DFT results

formula & method & metal–substrate distance [Å] \\
\hline
RuAl(110) on La2SiO5(100) (X1 oxyorthosilicate structure) & r²SCAN+rVV10 & 2.26 \\
Cr(110) on NaF(001) (rock salt structure) & r²SCAN+rVV10 & 2.42 \\
Pb(111)/Ta$_{2}$O$_{5}$(100) (B-type pentoxide type) & r²SCAN+rVV10 & 2.77 \\
Re(0001)/CeO$_{2}$(111) (fluorite type) & r²SCAN+rVV10 & 1.29 \\